Calculated properties

r2SCAN+U run on SrMn(PO4)2 in P-3, no. 147 finished: mean Bader basin volume V_Bader of Sr = 17.2 Å³, mean Bader basin volume V_Bader of Mn = 6.5 Å³, mean Bader basin volume V_Bader of P = 2.8 Å³, mean Bader basin volume V_Bader of O = 14.0 Å³
r2SCAN+rVV10 run on SrYAlSe4 in P21/m finished: mean Bader basin volume V_Bader of Sr = 19.7 Å³, mean Bader basin volume V_Bader of Y = 15.8 Å³, mean Bader basin volume V_Bader of Al = 5.5 Å³, mean Bader basin volume V_Bader of Se = 35.8 Å³
r²SCAN run on LaNi2Bi2 in P4/nmm, no. 129 finished: mean Bader basin volume V_Bader of La = 23.5 Å³, mean Bader basin volume V_Bader of Ni = 16.3 Å³, mean Bader basin volume V_Bader of Bi = 27.0 Å³
r²SCAN run on RbLi4NbO5 in P-1, no. 2 finished: mean Bader basin volume V_Bader of Rb = 22.6 Å³, mean Bader basin volume V_Bader of Li = 2.9 Å³, mean Bader basin volume V_Bader of Nb = 9.4 Å³, mean Bader basin volume V_Bader of O = 15.7 Å³
r²SCAN run on HfZrGa in Fmmm, no. 69 finished: mean Bader basin volume V_Bader of Hf = 19.6 Å³, mean Bader basin volume V_Bader of Zr = 18.4 Å³, mean Bader basin volume V_Bader of Ga = 21.7 Å³
r²SCAN run on La3Rh2PtSn3 in P-62m, no. 189 finished: mean Bader basin volume V_Bader of La = 21.6 Å³, mean Bader basin volume V_Bader of Rh = 24.6 Å³, mean Bader basin volume V_Bader of Pt = 24.5 Å³, mean Bader basin volume V_Bader of Sn = 23.6 Å³
r²SCAN run on YbCuBi in P63mc finished: mean Bader basin volume V_Bader of Yb = 17.4 Å³, mean Bader basin volume V_Bader of Cu = 18.2 Å³, mean Bader basin volume V_Bader of Bi = 33.8 Å³
r2SCAN+rVV10 run on C8H8Br2CoN4 in I4_122, no. 98 finished: mean Bader basin volume V_Bader of Co = 10.3 Å³, mean Bader basin volume V_Bader of C = 10.3 Å³, mean Bader basin volume V_Bader of N = 13.4 Å³, mean Bader basin volume V_Bader of H = 5.5 Å³, mean Bader basin volume V_Bader of Br = 39.1 Å³
r2SCAN+rVV10 run on C20H22N2NiO10S2 in P-1 finished: mean Bader basin volume V_Bader of N = 12.1 Å³, mean Bader basin volume V_Bader of H = 4.7 Å³, mean Bader basin volume V_Bader of Ni = 8.9 Å³, mean Bader basin volume V_Bader of C = 10.4 Å³, mean Bader basin volume V_Bader of O = 17.6 Å³, mean Bader basin volume V_Bader of S = 5.1 Å³
r²SCAN run on MgPd3Au in C2/c, no. 15 finished: mean Bader basin volume V_Bader of Mg = 5.5 Å³, mean Bader basin volume V_Bader of Pd = 17.7 Å³, mean Bader basin volume V_Bader of Au = 19.7 Å³
r²SCAN run on Ag2P7 in C2/m, no. 12 finished: mean Bader basin volume V_Bader of Ag = 21.8 Å³, mean Bader basin volume V_Bader of P = 20.0 Å³
r²SCAN run on GaAlO2 in R-3m, no. 166 finished: mean Bader basin volume V_Bader of Ga = 14.5 Å³, mean Bader basin volume V_Bader of Al = 3.1 Å³, mean Bader basin volume V_Bader of O = 11.8 Å³